| compound | symmetry | theory | cell volume per atom [A^3/atom] |
|---|---|---|---|
| AgHgClBr | P3m1 | GGA-PBEsol | 29.9 |